compound; space group; case; functional; remark; result
AgGaSi2As4; I-4; (100) surface; r2SCAN; -; surface energy 0.63 J/m2
(230)-oriented Mg₂AlTaN₄ surface; Pc; -; r2SCAN; may be polar; surface energy 1.73 J/m2
Gd₂Y₂HO₄TeF; I4̄m2; -; HSE06; -; volume 16.2 Å³/atom
Y4N3S; R-3m; -; r2SCAN+rVV10; -; "width of the clear window above the lowest plasmon 1.19 eV; width of the hyperbolic range of photon energy 0.13 eV; chroma C* 24; lightness L* 36; redness a* 5; yellowness b* -23"
HgIn2Te4; R3; temperature: 600, bands: hse06, carriers: holes, doping: 19; strained cells' stresses (r2SCAN+rVV10); -; longitudinal modulus, as AMSET was given it 38 GPa
Hg₂CdZnSe₄; I4̄2m; -; r2SCAN+rVV10; -; "density 6.87 g/cm³; energy above competing phases 20 meV/atom; cohesive energy 2.41 eV/atom"
Ba4Ta6O19; I23; -; r2SCAN; -; net moment 0.00 μB/atom
BeB2O4; R-3; -; r2SCAN, at 300 K with vibrations; -; volume at 300 K with vibrations by r2SCAN 7.19 Å³ per atom
Ca3Ta4Nb2O12; Cmm2; -; HSE06; -; calculated band gap 2.01 eV
K₃Na₃Ni₄O₈; P1; -; r2SCAN+U; -; calculated least direct gap 1.01 eV
AgAuInAlTe₄; I4̄; temperature: 300, bands: hse06, carriers: electrons, doping: 19; perturbation theory (r2SCAN); -; electronic permittivity, as AMSET was given it 10.4
rocksalt scandium(II) oxide; -; -; PBEsol; -; "phonon-limited resistivity at 300 K along the best direction 23.27 μΩ cm; ratio of the highest to the lowest resistivity by direction 1.00; phonon-limited resistivity at 77 K by Ziman's formula 2.76 μΩ cm; rise of the phonon-limited resistivity with temperature at 300 K 0.391 % per K; Drude lifetime of the electrons at 300 K 3.4 fs; plasma energy in PBEsol 7.86 eV"
Sr2La3Nb3O14; C2; -; r2SCAN with the gap of HSE06, with independent particles; -; film's refractive index n at 193 nm 2.16
KLiBa2Ag2Po2Te4; Pmmn; -; r2SCAN+rVV10; -; "shear modulus 21 GPa; Young's modulus 51 GPa"
Na₆BaSn₂O₆; R3̄; -; r2SCAN; -; calculated band gap 2.18 eV
Ti₂VMoC₄; P6₃/mmc; -; r2SCAN with the coupling to phonons; -; Sommerfeld coefficient γ in r2SCAN 7.77 mJ/(mol K²)